At the r2SCAN ΔSCF on r2SCAN+rVV10 geometries level, a C atom (bonded to 4 C; one of 2 alike) of intact adsorbed 2,2,6,6-tetramethyl-3,5-heptanedione (enol) on hydroxylated m-HfO2(-111) with terminal and bridging OH coverages of 2.3 and 2.3 nm⁻² (at a coverage of 0.57/nm²) (remark: its lab check passed, but had no case like this; at best metastable, as a reacted form is lower) shows a core-level C 1s binding energy (from the vacuum level of the adsorbate-free surface, calibrated to one measured line) of 290.84 eV.

According to PBEsol ΔSCF on r2SCAN+rVV10 geometries, a C atom (bonded to 2 C and N) of intact adsorbed aniline on bare α-Al2O3(1-102) (coverage 0.82 per nm²) has a core-level C 1s binding energy (from the vacuum level of the adsorbate-free surface, calibrated to one measured line) of 291.55 eV.